First-principles data

Task: estimate the PBEsol on HSE06 geometries result for La$_{\mathrm{Hf}}$-La$_{\mathrm{Hf}}$ in monoclinic HfO$_2$ (charge -1, spin 1/2, about C1 symmetry, nucleus: Hf with 7 O at 2.05 to 2.24 Å, 2.15 Å from the atom with the most spin) (remark: this charge is never the stable one).
Answer: spin density integrated over the atom's Voronoi cell -0.011 electrons

Task: estimate the PBEsol on HSE06 geometries result for S on C's site next to Ti on Si's site in 4H-SiC (P63mc) (4H polytype, charge 0, spin 1, on the quasi-cubic site of C and the quasi-cubic site of Si, about C3v symmetry, nucleus: Si with 4 C at 1.81 to 1.91 Å, 3.17 Å from the atom with the most spin, mean of 6 alike).
Answer: spin density integrated over the atom's Voronoi cell 0.019 electrons